| Crystal | Symmetry | Case | Functional | Remark | Result |
|---|---|---|---|---|---|
| KCuCl2 | No. 122 | - | r²SCAN | without LO-TO splitting | ω_max(Γ) 263 1/cm |
| TiV3Mo2C3 | P3m1 | - | MACE-MPA-0 (machine-learned potential) | - | min. optical phonon freq. at Γ (imag. as negative) 50.48 1/cm |
| CaCuIn5 | No. 123 | - | r²SCAN | - | density 6.808 g/cm3; avg. NN distance r_NN 2.917 angstrom; a-axis lattice constant 4.670 angstrom; c 7.579 angstrom; mean Cu-site bond distance (CN = 8) 2.777 angstrom |
| InGa4P2As3 | No. 160 | (0001)-plane biaxial strain: +1.2% | HSE06 | - | ε_⊥ (normal to the (0001) plane) -0.531 % |